Relaxed structures from a DFT study of Nb on Mg's site in MgZn7Se8 (F-43m)

They can include metastable forms and reference structures, such as a clean host or a free molecule. Learned potentials proposed many of the starting structures, and made any amorphous part.

A periodic cell (Mg3NbSe32Zn28, charge +3), relaxed in r2SCAN:
64
Lattice="0 11.4043 0 -11.4043 0 0 0 0 11.4043" pbc="T T T"
Zn -2.939 2.935 0.109
Zn -8.468 8.464 0.108
Se -9.993 1.41 1.416
Se -4.302 1.426 1.423
Se -1.425 4.3 1.424
Se -9.976 7.1 1.423
Se -7.101 9.976 1.423
Se -1.373 10.03 1.373
Se -7.166 4.235 1.453
Se -4.226 7.177 1.463
Zn -2.945 0.117 2.943
Zn -5.715 2.872 2.869
Zn -0.109 2.935 2.936
Zn -8.531 5.686 2.868
Zn -2.874 5.705 2.873
Zn -11.289 8.46 2.939
Zn -5.698 8.528 2.872
Zn -8.466 11.295 2.934
Se -7.17 1.463 4.229
Se -9.938 4.23 4.229
Se -1.464 7.176 4.226
Se -4.227 9.938 4.226
Se -1.424 1.427 4.3
Se -4.276 4.276 4.275
Se -7.123 7.121 4.276
Se -9.973 9.976 4.295
Zn -11.396 0 5.708
Mg -5.698 0 5.697
Zn -8.53 2.87 5.696
Zn -2.87 2.872 5.714
Mg -11.4 5.705 5.695
Zn -5.698 5.697 5.696
Zn -8.528 8.531 5.711
Zn -2.873 8.528 5.698
Se -9.969 1.431 7.103
Se -7.119 4.283 7.117
Se -4.278 7.121 7.122
Se -1.424 9.977 7.101
Se -4.23 1.464 7.169
Se -1.454 4.233 7.168
Se -9.937 7.172 7.169
Se -7.17 9.947 7.17
Zn -8.48 0.098 8.479
Zn -11.303 2.924 8.473
Zn -5.699 2.871 8.528
Zn -8.53 5.703 8.529
Zn -2.869 5.687 8.531
Zn -5.711 8.53 8.529
Zn -0.109 8.463 8.466
Zn -2.936 11.295 8.465
Se -4.23 4.23 9.937
Se -7.171 7.172 9.937
Se -7.105 1.432 9.967
Se -1.417 1.408 9.994
Se -9.967 4.293 9.966
Se -1.424 7.101 9.975
Se -9.995 9.983 9.994
Se -4.296 9.976 9.973
Zn -8.471 2.928 11.301
Zn -2.936 8.463 11.29
Nb -11.384 0.019 11.383
Zn -5.71 0 11.394
Zn -11.396 5.688 11.394
Mg -5.695 5.707 11.399

A periodic cell (Mg3NbSe32Zn28, charge +1, atomic moments summing to 1.5 μB), relaxed in r2SCAN:
64
Lattice="0 11.4043 0 -11.4043 0 0 0 0 11.4043" pbc="T T T"
Zn -2.885 2.878 0.034
Zn -8.526 8.519 0.033
Se -4.286 1.428 1.425
Se -1.427 4.282 1.427
Se -9.974 7.116 1.426
Se -7.119 9.974 1.427
Se -9.935 1.469 1.467
Se -7.155 4.245 1.455
Se -4.233 7.167 1.458
Se -1.451 9.953 1.45
Zn -2.877 0.034 2.875
Zn -5.708 2.859 2.861
Zn -0.035 2.878 2.884
Zn -8.541 5.692 2.859
Zn -2.862 5.702 2.86
Zn -11.369 8.526 2.873
Zn -5.697 8.539 2.86
Zn -8.524 11.369 2.881
Se -7.16 1.46 4.241
Se -9.941 4.241 4.242
Se -1.459 7.167 4.232
Se -4.234 9.943 4.233
Se -1.427 1.428 4.284
Se -4.275 4.277 4.274
Se -7.122 7.124 4.274
Se -9.972 9.973 4.281
Zn -8.541 2.858 5.701
Zn -2.862 2.859 5.706
Zn -5.698 5.7 5.697
Mg 0.001 5.708 5.695
Zn -8.541 8.539 5.705
Zn -2.861 8.539 5.696
Mg -5.695 11.402 5.695
Zn 0 11.397 5.702
Se -9.973 1.428 7.116
Se -7.12 4.28 7.119
Se -4.275 7.125 7.121
Se -1.427 9.974 7.119
Se -4.24 1.46 7.16
Se -1.456 4.244 7.154
Se -9.94 7.161 7.161
Se -7.157 9.945 7.155
Zn -8.521 0.029 8.519
Zn -11.373 2.88 8.519
Zn -5.702 2.857 8.54
Zn -8.542 5.696 8.541
Zn -2.86 5.692 8.541
Zn -5.707 8.539 8.54
Zn -0.034 8.52 8.525
Zn -2.881 11.369 8.525
Se -1.467 1.469 9.935
Se -4.242 4.241 9.94
Se -7.162 7.161 9.94
Se -9.935 9.936 9.935
Se -7.118 1.429 9.971
Se -9.971 4.28 9.971
Se -1.427 7.117 9.973
Se -4.282 9.973 9.971
Nb -11.389 0.015 11.389
Zn -8.52 2.88 11.373
Mg -5.695 5.709 11.402
Zn 0 5.692 11.402
Zn -2.873 8.527 11.369
Zn -5.705 11.397 11.401

A periodic cell (Mg3NbSe32Zn28, charge -1), relaxed in r2SCAN:
64
Lattice="0 11.4043 0 -11.4043 0 0 0 0 11.4043" pbc="T T T"
Zn -5.689 0.009 0.008
Zn -8.539 2.866 0.01
Zn -11.389 5.71 0.01
Mg -5.701 5.7 0.011
Zn -2.866 8.538 0.003
Nb -0.009 11.387 0.048
Se -4.26 1.442 1.42
Se -9.934 1.469 1.438
Se -1.412 4.284 1.426
Se -9.96 7.145 1.42
Se -7.115 9.988 1.428
Se -7.149 4.255 1.486
Se -4.251 7.148 1.482
Se -1.487 9.917 1.477
Zn -8.539 0.043 2.839
Zn -11.361 2.862 2.842
Zn -5.687 2.837 2.859
Zn -8.568 5.716 2.86
Zn -2.829 5.695 2.856
Zn -0.005 8.543 2.856
Zn -5.7 8.569 2.86
Zn -2.862 11.399 2.856
Se -1.411 1.427 4.262
Se -7.143 1.467 4.268
Se -9.936 4.258 4.269
Se -4.264 4.279 4.275
Se -7.121 7.135 4.276
Se -1.458 7.159 4.262
Se -4.242 9.944 4.265
Se -9.972 9.991 4.259
Zn -11.398 0 5.703
Mg -5.696 0.002 5.716
Zn -2.835 2.839 5.683
Zn -8.546 2.854 5.726
Mg -11.401 5.707 5.717
Zn -5.692 5.705 5.7
Zn -8.562 8.566 5.681
Zn -2.826 8.574 5.722
Se -9.975 1.43 7.131
Se -7.113 4.285 7.131
Se -4.261 7.138 7.118
Se -7.151 9.929 7.148
Se -1.41 9.989 7.14
Se -4.24 1.47 7.153
Se -1.471 4.249 7.15
Se -9.931 7.161 7.155
Zn -8.549 11.381 8.547
Zn -2.829 0.039 8.57
Zn -0.03 2.845 8.557
Zn -5.694 2.855 8.562
Zn -8.544 5.702 8.56
Zn -2.837 5.721 8.553
Zn -11.362 8.572 8.573
Zn -5.681 8.558 8.552
Se -4.247 4.271 9.937
Se -7.132 7.152 9.938
Se -7.12 1.428 9.973
Se -1.421 1.439 9.98
Se -9.976 4.281 9.971
Se -1.414 7.133 9.978
Se -9.953 9.983 9.972
Se -4.27 9.986 9.973
Zn -2.829 2.864 11.364
Zn -8.536 8.574 11.364

A periodic cell (Mg3NbSe32Zn28, charge -1, atomic moments summing to 1.5 μB), relaxed in r2SCAN:
64
Lattice="0 11.4043 0 -11.4043 0 0 0 0 11.4043" pbc="T T T"
Nb -0.215 11.19 0.204
Se -9.97 1.435 1.376
Se -4.276 1.434 1.397
Se -1.422 4.27 1.412
Se -9.972 7.129 1.397
Se -4.279 7.127 1.44
Se -7.136 9.983 1.411
Se -7.175 4.231 1.456
Se -1.667 9.738 1.666
Zn -8.575 0.018 2.818
Zn -11.387 2.83 2.818
Zn -5.696 2.859 2.824
Zn -8.547 5.71 2.824
Zn -2.86 5.688 2.833
Zn -5.718 8.546 2.832
Zn -2.908 0.052 2.895
Zn -11.353 8.497 2.895
Se -7.16 1.457 4.222
Se -9.948 4.245 4.221
Se -1.419 1.438 4.266
Se -4.282 4.273 4.263
Se -7.133 7.125 4.262
Se -1.461 7.117 4.265
Se -4.288 9.944 4.264
Se -9.968 9.987 4.266
Mg -5.73 0.001 5.723
Zn -8.559 2.847 5.677
Zn -2.845 2.869 5.683
Zn -5.715 5.691 5.687
Mg 0 5.674 5.723
Zn -2.86 8.546 5.686
Zn -8.537 8.561 5.682
Zn -0.005 11.402 5.691
Se -9.976 1.429 7.102
Se -4.228 1.457 7.148
Se -7.134 4.272 7.118
Se -4.284 7.122 7.111
Se -9.948 7.177 7.148
Se -1.428 9.977 7.116
Se -1.47 4.233 7.167
Se -7.172 9.936 7.166
Zn -8.55 0.025 8.534
Zn -5.689 2.848 8.537
Zn -11.38 2.855 8.534
Zn -8.558 5.716 8.537
Zn -2.847 5.715 8.532
Zn -5.691 8.56 8.532
Zn -2.818 0.022 8.561
Zn -11.383 8.586 8.56
Se -4.232 4.243 9.935
Se -7.162 7.173 9.935
Se -7.12 1.437 9.957
Se -1.38 1.438 9.957
Se -9.97 4.285 9.958
Se -1.412 7.133 9.956
Se -9.966 10.025 9.957
Se -4.272 9.993 9.956
Zn -2.896 8.51 11.343
Zn -5.715 0.001 11.383
Zn -2.824 2.834 11.373
Zn -8.552 2.855 11.374
Mg -5.732 5.673 11.39
Zn -0.001 5.69 11.383
Zn -8.571 8.581 11.373

A periodic cell (Mg3NbSe32Zn28, atomic moments summing to 2.1 μB), relaxed in r2SCAN:
64
Lattice="0 11.4043 0 -11.4043 0 0 0 0 11.4043" pbc="T T T"
Nb -0.169 11.235 0.166
Se -4.261 1.435 1.408
Se -9.949 1.454 1.385
Se -1.412 4.274 1.411
Se -9.966 7.14 1.409
Se -7.126 9.989 1.412
Se -7.159 4.242 1.455
Se -4.276 7.123 1.464
Se -1.639 9.766 1.64
Zn -8.559 0.027 2.821
Zn -11.376 2.843 2.822
Zn -5.69 2.861 2.834
Zn -8.54 5.709 2.834
Zn -2.843 5.685 2.842
Zn -5.713 8.554 2.841
Zn -2.913 0.032 2.912
Zn -11.372 8.492 2.909
Se -7.152 1.465 4.224
Se -9.937 4.25 4.225
Se -1.41 1.436 4.262
Se -4.271 4.275 4.269
Se -7.124 7.127 4.27
Se -1.464 7.122 4.274
Se -4.279 9.935 4.277
Se -9.964 9.989 4.26
Zn -11.393 0.004 5.697
Mg -5.717 0.012 5.716
Zn -8.541 2.859 5.679
Zn -2.836 2.863 5.69
Mg -11.389 5.686 5.716
Zn -5.698 5.698 5.697
Zn -8.538 8.561 5.689
Zn -2.842 8.554 5.709
Se -9.961 1.44 7.107
Se -7.121 4.281 7.121
Se -4.271 7.129 7.122
Se -1.414 9.989 7.124
Se -4.225 1.465 7.151
Se -1.456 4.243 7.159
Se -9.937 7.177 7.152
Se -7.159 9.944 7.159
Zn -8.538 0.025 8.537
Zn -11.377 2.863 8.536
Zn -5.68 2.86 8.541
Zn -8.541 5.723 8.541
Zn -2.836 5.712 8.54
Zn -5.688 8.562 8.538
Zn -2.821 0.027 8.557
Zn -11.375 8.582 8.558
Se -1.386 1.456 9.946
Se -4.226 4.251 9.936
Se -7.153 7.178 9.937
Se -9.947 10.018 9.946
Se -7.108 1.44 9.96
Se -9.96 4.292 9.959
Se -1.409 7.141 9.966
Se -4.259 9.99 9.964
Zn -5.698 0.004 11.392
Zn -2.823 2.844 11.374
Zn -8.538 2.862 11.376
Zn -11.394 5.7 11.392
Mg -5.717 5.686 11.389
Zn -2.909 8.492 11.373
Zn -8.559 8.582 11.375

A periodic cell (Mg3NbSe32Zn28, charge +2, atomic moments summing to 0.8 μB), relaxed in r2SCAN:
64
Lattice="0 11.4043 0 -11.4043 0 0 0 0 11.4043" pbc="T T T"
Zn -2.909 2.892 0.07
Zn -8.509 8.503 0.064
Se -9.941 1.425 1.424
Se -4.3 1.425 1.428
Se -7.163 4.236 1.45
Se -1.427 4.284 1.423
Se -9.979 7.11 1.421
Se -7.111 9.968 1.429
Se -1.44 10.003 1.396
Se -4.223 7.174 1.457
Zn -2.896 0.069 2.892
Zn -5.717 2.864 2.868
Zn -0.077 2.893 2.899
Zn -8.542 5.683 2.858
Zn -2.868 5.7 2.865
Zn -11.328 8.504 2.894
Zn -5.694 8.53 2.869
Zn -8.508 11.331 2.894
Se -7.169 1.45 4.231
Se -9.945 4.223 4.227
Se -1.456 7.177 4.22
Se -4.223 9.941 4.225
Se -1.421 1.42 4.291
Se -4.272 4.27 4.277
Se -7.125 7.116 4.274
Se -9.974 9.972 4.286
Zn -8.543 2.846 5.695
Zn -2.866 2.851 5.715
Mg -11.4 5.705 5.696
Zn -5.702 5.688 5.698
Zn -8.536 8.532 5.706
Zn -2.865 8.531 5.696
Zn -11.401 11.39 5.707
Mg -5.693 11.397 5.692
Se -9.976 1.42 7.117
Se -7.129 4.272 7.116
Se -4.275 7.116 7.12
Se -1.425 9.971 7.115
Se -4.235 1.451 7.169
Se -1.451 4.227 7.168
Se -9.943 7.173 7.176
Se -7.163 9.943 7.16
Zn -8.5 0.053 8.504
Zn -11.338 2.89 8.508
Zn -5.702 2.859 8.532
Zn -8.538 5.694 8.539
Zn -2.863 5.683 8.541
Zn -5.71 8.529 8.532
Zn -0.073 8.501 8.511
Zn -2.902 11.328 8.508
Se -4.237 4.23 9.941
Se -7.171 7.166 9.942
Se -7.109 1.426 9.969
Se -1.474 1.422 9.98
Se -9.973 4.281 9.973
Se -1.423 7.109 9.976
Se -9.942 9.977 9.977
Se -4.295 9.968 9.97
Zn -8.501 2.892 11.339
Zn -2.894 8.508 11.332
Nb -11.386 0.018 11.384
Zn -11.402 5.687 11.4
Mg -5.694 5.709 11.402
Zn -5.708 11.392 11.402

A periodic cell (Mg7NbSe64Zn56, charge +3), relaxed in r2SCAN:
128
Lattice="-11.4043 0 11.4043 0 11.4043 11.4043 -11.4043 11.4043 0" pbc="T T T"
Zn -2.949 2.948 0.121
Zn -8.464 8.462 0.118
Zn -5.731 2.875 2.875
Zn -0.121 2.947 2.948
Zn -8.531 5.675 2.875
Zn -2.876 5.731 2.875
Zn -11.291 8.459 2.949
Zn -5.675 8.53 2.875
Zn -8.461 11.288 2.947
Zn -2.951 0.117 2.951
Se -4.278 4.275 4.278
Se -7.127 7.124 4.279
Se -9.981 9.978 4.311
Se -12.829 12.825 4.311
Zn -8.53 2.875 5.674
Zn -2.875 2.875 5.731
Zn -5.703 5.702 5.703
Zn -8.531 8.53 5.731
Zn -2.875 8.53 5.675
Zn -14.251 8.561 5.73
Mg -5.704 11.408 5.704
Zn -8.561 14.25 5.729
Mg -11.399 17.103 5.704
Zn -11.404 11.404 5.761
Se -7.128 4.275 7.128
Se -4.278 7.125 7.128
Se -12.834 9.975 7.143
Se -9.977 12.832 7.143
Se -9.956 7.158 7.16
Se -7.161 9.952 7.161
Se -15.651 12.853 7.16
Se -12.856 15.647 7.162
Zn -8.464 0.118 8.464
Zn -11.287 2.947 8.46
Zn -5.674 2.875 8.53
Zn -8.53 5.732 8.53
Zn -2.875 5.675 8.53
Zn -5.731 8.53 8.531
Zn -0.118 8.462 8.462
Zn -2.949 11.288 8.459
Zn -14.253 5.728 8.562
Zn -17.088 8.561 8.564
Zn -11.396 8.56 8.56
Zn -14.252 11.415 8.563
Zn -8.562 11.396 8.56
Zn -11.416 14.25 8.563
Zn -5.73 14.251 8.56
Zn -8.563 17.086 8.562
Se -9.947 9.944 9.947
Se -9.982 4.308 9.982
Se -12.836 7.139 9.978
Se -7.159 7.157 9.956
Se -15.672 9.974 9.978
Se -4.311 9.979 9.981
Se -18.5 12.827 9.983
Se -7.143 12.832 9.977
Se -12.863 12.86 9.95
Se -15.649 15.647 9.955
Se -9.978 15.668 9.978
Se -12.831 18.498 9.982
Zn -8.459 2.948 11.287
Zn -2.948 8.46 11.29
Zn -11.406 5.761 11.405
Zn -14.253 8.561 11.416
Zn -8.561 8.559 11.396
Zn -17.052 11.405 11.408
Mg -11.405 11.4 11.406
Zn -5.762 11.405 11.404
Zn -14.25 14.249 11.397
Zn -8.564 14.25 11.416
Mg -17.107 17.103 11.413
Zn -11.406 17.051 11.406
Mg -5.704 17.103 11.399
Nb -11.403 22.794 11.407
Se -12.829 4.307 12.829
Se -9.978 7.139 12.835
Se -18.501 9.978 12.832
Se -7.142 9.975 12.834
Se -21.416 12.801 12.799
Se -15.671 12.832 12.836
Se -4.311 12.825 12.829
Se -12.835 15.668 12.835
Se -9.982 18.498 12.832
Se -12.815 21.404 12.813
Se -15.652 7.157 12.855
Se -12.865 9.945 12.865
Se -9.949 12.861 12.863
Se -18.581 15.634 12.882
Se -7.162 15.647 12.856
Se -15.638 18.577 12.879
Zn -5.73 8.561 14.25
Zn -11.397 14.249 14.25
Zn -8.563 5.729 14.252
Zn -11.417 8.561 14.252
Zn -14.252 11.396 14.25
Zn -8.563 11.415 14.252
Zn -17.086 14.25 14.253
Zn -14.251 17.086 14.251
Se -18.581 12.876 15.638
Se -21.336 15.632 15.636
Se -9.955 15.647 15.65
Se -12.879 18.576 15.64
Se -15.638 21.332 15.638
Se -12.855 7.156 15.652
Se -15.65 9.952 15.65
Se -9.979 9.975 15.672
Se -12.836 12.832 15.671
Se -7.159 12.852 15.651
Se -15.685 15.683 15.685
Se -18.534 18.531 15.685
Zn -8.564 8.561 17.086
Zn -11.408 11.406 17.051
Zn -14.253 14.25 17.084
Zn -17.109 17.11 17.108
Mg -11.412 17.102 17.109
Mg -17.109 22.799 17.11
Se -12.832 9.979 18.501
Se -9.983 12.827 18.5
Se -18.533 15.683 18.533
Se -15.686 18.53 18.534
Se -15.638 12.877 18.58
Se -12.881 15.633 18.582
Se -21.34 18.576 18.58
Se -18.582 21.335 18.582
Se -15.636 15.632 21.336
Se -18.58 18.576 21.34
Se -12.796 12.796 21.421
Se -21.401 21.401 21.402

A periodic cell (Mg7NbSe64Zn56, charge +1, atomic moments summing to 1.5 μB), relaxed in r2SCAN:
128
Lattice="-11.4043 0 11.4043 0 11.4043 11.4043 -11.4043 11.4043 0" pbc="T T T"
Zn -2.882 2.884 0.035
Mg -5.702 5.7 0.006
Zn -8.52 8.522 0.033
Zn -2.883 0.037 2.883
Zn -5.715 2.863 2.862
Zn -0.035 2.884 2.882
Zn -8.544 5.694 2.861
Zn -2.863 5.716 2.863
Zn -11.371 8.523 2.884
Zn -5.692 8.545 2.862
Zn -8.522 11.374 2.883
Se -4.277 4.276 4.278
Se -7.128 7.127 4.278
Se -9.977 9.978 4.286
Se -12.83 12.831 4.286
Mg -5.701 0.007 5.702
Zn -8.545 2.861 5.693
Zn -2.862 2.863 5.714
Mg -11.398 5.701 5.702
Zn -5.704 5.703 5.704
Mg -0.005 5.7 5.703
Zn -8.544 8.546 5.713
Zn -2.861 8.545 5.693
Zn -14.252 8.558 5.71
Zn -11.404 11.406 5.721
Mg -5.702 11.399 5.703
Zn -8.556 14.255 5.71
Se -7.129 4.275 7.13
Se -4.277 7.127 7.129
Se -12.831 9.977 7.132
Se -9.977 12.832 7.133
Se -9.948 7.161 7.161
Se -7.162 9.948 7.162
Se -15.648 12.861 7.162
Se -12.861 15.647 7.163
Zn -8.521 0.036 8.521
Zn -11.371 2.884 8.523
Zn -5.693 2.861 8.545
Zn -8.545 5.715 8.545
Zn -2.861 5.694 8.544
Zn -5.713 8.546 8.544
Zn -0.033 8.522 8.521
Zn -2.882 11.373 8.523
Zn -14.253 5.713 8.555
Zn -17.098 8.558 8.556
Zn -11.401 8.557 8.556
Zn -14.254 11.41 8.556
Zn -8.556 11.403 8.556
Zn -11.409 14.255 8.557
Zn -5.71 14.255 8.556
Zn -8.556 17.101 8.556
Se -7.16 7.161 9.949
Se -9.945 9.945 9.945
Se -12.862 12.862 9.947
Se -15.646 15.647 9.948
Se -9.979 4.286 9.979
Se -12.832 7.131 9.978
Se -15.678 9.977 9.978
Se -4.285 9.979 9.978
Se -18.523 12.83 9.98
Se -7.132 12.832 9.977
Se -9.977 15.677 9.978
Se -12.83 18.523 9.979
Zn -8.523 2.884 11.37
Zn -11.406 5.721 11.406
Mg -5.701 5.701 11.398
Zn -2.884 8.523 11.371
Zn -14.254 8.557 11.409
Zn -8.555 8.557 11.401
Zn -17.09 11.405 11.406
Mg -11.404 11.402 11.405
Zn -5.721 11.407 11.405
Zn -14.253 14.254 11.401
Zn -8.557 14.255 11.409
Zn -11.404 17.09 11.405
Nb -11.401 22.803 11.403
Se -12.833 4.286 12.833
Se -9.977 7.131 12.832
Se -18.524 9.977 12.833
Se -7.131 9.977 12.832
Se -15.677 12.831 12.832
Se -4.286 12.831 12.831
Se -12.831 15.677 12.832
Se -9.978 18.523 12.831
Se -15.649 7.162 12.861
Se -12.864 9.945 12.864
Se -21.347 12.867 12.865
Se -9.946 12.862 12.863
Se -18.567 15.646 12.867
Se -7.163 15.647 12.861
Se -15.647 18.566 12.866
Se -12.87 21.344 12.87
Zn -8.555 5.713 14.253
Zn -11.409 8.557 14.254
Zn -5.71 8.558 14.252
Zn -14.253 11.402 14.253
Zn -8.556 11.41 14.254
Zn -17.099 14.255 14.253
Zn -11.401 14.254 14.253
Zn -14.252 17.102 14.253
Se -12.86 7.161 15.65
Se -15.647 9.948 15.648
Se -18.566 12.867 15.647
Se -7.161 12.861 15.649
Se -21.345 15.646 15.645
Se -9.947 15.647 15.647
Se -12.865 18.566 15.648
Se -15.646 21.347 15.646
Se -9.978 9.977 15.678
Se -12.832 12.831 15.678
Se -15.68 15.681 15.68
Se -18.531 18.533 15.681
Zn -8.556 8.558 17.098
Zn -11.406 11.405 17.089
Zn -14.253 14.256 17.099
Zn -17.107 17.108 17.107
Se -12.832 9.977 18.525
Se -9.979 12.83 18.524
Se -18.533 15.68 18.533
Se -15.68 18.533 18.532
Se -15.645 12.867 18.567
Se -12.866 15.645 18.568
Se -21.346 18.566 18.565
Se -18.566 21.347 18.566
Se -12.863 12.866 21.35
Se -15.644 15.645 21.346
Se -18.565 18.566 21.347
Se -21.341 21.344 21.342

A periodic cell (Mg7NbSe64Zn56, atomic moments summing to 2.1 μB), relaxed in r2SCAN:
128
Lattice="-11.4043 0 11.4043 0 11.4043 11.4043 -11.4043 11.4043 0" pbc="T T T"
Zn -5.697 2.859 2.844
Zn -8.545 5.708 2.844
Zn -2.92 0.032 2.921
Zn -11.365 8.477 2.929
Se -4.272 4.278 4.273
Se -7.126 7.132 4.274
Se -9.978 9.981 4.277
Se -12.825 12.83 4.272
Mg -5.73 0.009 5.731
Zn -8.544 2.861 5.688
Zn -2.844 2.86 5.698
Mg -11.393 5.673 5.73
Zn -5.698 5.709 5.698
Zn -14.262 8.548 5.714
Zn -8.547 8.562 5.7
Zn -11.411 11.402 5.706
Zn -8.556 14.255 5.7
Se -7.123 4.281 7.124
Se -4.272 7.132 7.127
Se -12.835 9.974 7.132
Se -9.982 12.827 7.129
Se -9.943 7.168 7.155
Se -7.161 9.95 7.162
Se -15.64 12.867 7.154
Se -12.86 15.647 7.161
Zn -11.381 2.866 8.541
Zn -5.689 2.861 8.545
Zn -8.545 5.718 8.546
Zn -2.843 5.709 8.546
Zn -5.699 8.563 8.548
Zn -8.551 0.023 8.551
Zn -14.258 5.702 8.558
Zn -17.112 8.554 8.56
Zn -11.405 8.553 8.553
Zn -14.258 11.407 8.554
Zn -8.555 11.406 8.555
Zn -11.407 14.256 8.556
Zn -5.7 14.255 8.556
Zn -8.557 17.113 8.558
Se -7.153 7.169 9.944
Se -9.945 9.943 9.946
Se -12.863 12.861 9.948
Se -15.638 15.654 9.941
Se -9.967 4.293 9.968
Se -12.831 7.127 9.978
Se -15.681 9.977 9.978
Se -4.273 9.983 9.979
Se -18.517 12.841 9.969
Se -7.128 12.827 9.983
Se -9.982 15.681 9.983
Se -12.826 18.534 9.977
Zn -14.222 2.84 11.392
Zn -8.547 2.861 11.383
Mg -17.105 5.702 11.402
Zn -11.402 5.704 11.402
Mg -5.73 5.672 11.394
Zn -2.926 8.479 11.369
Zn -19.975 8.588 11.394
Zn -14.255 8.556 11.405
Zn -8.553 8.553 11.405
Zn -17.108 11.409 11.402
Mg -11.404 11.401 11.405
Zn -5.705 11.402 11.411
Zn -14.257 14.257 11.404
Zn -8.556 14.257 11.406
Zn -11.411 17.107 11.411
Nb -11.629 22.597 11.621
Se -12.829 4.278 12.83
Se -9.978 7.128 12.831
Se -18.534 9.981 12.83
Se -7.13 9.974 12.835
Se -21.376 12.841 12.778
Se -15.681 12.831 12.831
Se -4.27 12.83 12.825
Se -12.834 15.678 12.835
Se -9.976 18.533 12.827
Se -15.649 7.161 12.861
Se -12.864 9.946 12.864
Se -9.947 12.862 12.864
Se -18.576 15.639 12.873
Se -7.16 15.647 12.86
Se -15.695 18.519 12.873
Se -13.075 21.12 13.082
Zn -11.393 2.838 14.224
Zn -19.977 11.419 14.225
Zn -14.253 5.708 14.253
Zn -8.559 5.701 14.258
Zn -5.715 8.548 14.262
Zn -17.105 8.56 14.251
Zn -11.405 8.556 14.255
Zn -14.254 11.407 14.254
Zn -8.554 11.408 14.258
Zn -17.112 14.253 14.257
Zn -11.404 14.257 14.257
Zn -14.262 17.098 14.263
Se -12.86 7.161 15.65
Se -15.647 9.947 15.647
Se -18.579 12.854 15.641
Se -7.153 12.866 15.64
Se -21.358 15.634 15.64
Se -9.941 15.653 15.639
Se -9.978 9.977 15.681
Se -12.83 12.831 15.682
Se -15.688 15.669 15.688
Se -18.543 18.525 15.689
Se -12.872 18.518 15.697
Se -15.691 21.34 15.691
Zn -14.252 8.559 17.104
Zn -8.56 8.554 17.111
Mg -17.105 11.407 17.105
Zn -11.402 11.41 17.108
Zn -14.257 14.253 17.111
Mg -22.806 17.106 17.106
Zn -17.111 17.104 17.111
Se -12.829 9.981 18.534
Se -9.967 12.841 18.516
Se -18.539 15.675 18.54
Se -15.689 18.525 18.544
Se -15.64 12.855 18.579
Se -12.874 15.641 18.574
Se -21.36 18.573 18.579
Se -18.578 21.342 18.578
Zn -11.393 8.588 19.974
Zn -14.224 11.42 19.975
Se -12.778 12.848 21.369
Se -15.64 15.634 21.358
Se -18.579 18.573 21.361
Se -21.38 21.434 21.379
